DFT results

formula & symmetry & system & method & nearest-neighbor Be-Se distance (charge state +2) [Å] & off-center distance of the Be dopant, charge state +2 [Å] & nearest-neighbor Be-Se distance (charge state 0) [Å] & off-center distance of the Be dopant, charge state 0 [Å] \\
\hline
ordered Mg$_{0.5}$Zn$_{0.5}$Se & P-4m2 & Be-on-Zn substitution, chemically ordered alloy & DD-RSH-CAM & 2.17 & 0.41 & 2.28 & 0.00 \\